First-principles data

With PET-OMAD-S+D3(BJ) (machine-learned potential), we obtain for Sb2Se2Te (R-3m) (+3% biaxial strain in the (0001) plane, other dimensions held) (remark: without LO-TO splitting) a highest optical phonon frequency at Γ of 174 cm-1.